First-principles data

gas-phase reaction CH3CCN(CH3)CH3 → CH3CCNCH3 + CH3 | RPBE//PBE0-D3(BJ) | reaction enthalpy at 298 K: 214.3 kJ/mol